Simulation summary

With r2SCAN, we obtain for HfRu3Sc2 (P-3m1, trigonal) an average interband ε₂ between 800 and 2500 nm of 12.

Calculations on AgBiS4Sn2 (P2/m, monoclinic) with HSE06 yield a calculated band gap including spin-orbit coupling of 0.00 eV.

Calculations on Hg(ClO4)2·6H2O (P-3m1, trigonal) with r²SCAN+rVV10 yield a size of the Cl NMR quadrupolar coupling CQ of 0.380 MHz and a maximum chlorine nuclear quadrupole resonance (NQR) frequency of 0.190 MHz.

With r2SCAN, we obtain for Ge2HfMn2 (I4/mmm, tetragonal) an unscreened Drude ħω_p of 4.21 eV, a minimum unscreened plasma energy over polarizations of 3.82 eV, an energy of the lowest-lying plasmon of 17.96 eV, a solar absorptance at zero transmittance of 46 %, a T_lum (film thickness 10 nm) of 26 % and a width of the hyperbolic frequency range of 0.00 eV.

With r2SCAN, we obtain for Ni7Pt5 (C2/m, monoclinic) a Pt spin moment magnitude (with SOC) of 0.28 μ_B and a net spin magnetisation including spin-orbit coupling of 7.19 μB per formula unit.

With r2SCAN, we obtain for GaNiTb (Pnma, orthorhombic) a mean Tb Bader volume of 17.0 Å3, a mean Ni Bader volume of 17.8 Å3 and a mean Ga Bader volume of 18.5 Å3.

With r2SCAN, we obtain for Ca2Ga2Pd (C2/m, monoclinic) a bulk modulus B of 55 GPa.

With r2SCAN, we obtain for CrSe4Zr2 (C2/m, monoclinic) a (ρλ)_max (worst transport axis) of 79.8 ×10⁻¹⁶ Ω m².

Calculations on Cs2NpPu2Se6 (C2/m, monoclinic) with r²SCAN+rVV10 yield a saturation magnetisation μ_0M_s of 0.38 T.

Calculations on Al3GaSr3 (C2/m, monoclinic) with r2SCAN yield a ΔHf of -0.30 eV per atom.

Calculations on SSb4Sc5 (I4/mmm, tetragonal) with r2SCAN yield a mean Sc Bader volume of 12.1 Å3, a mean Sb Bader volume of 37.5 Å3 and a mean S Bader volume of 29.6 Å3.

With r²SCAN+rVV10, we obtain for Bi3Sn (Pmmn, orthorhombic) a ΔHf of 0.06 eV per atom.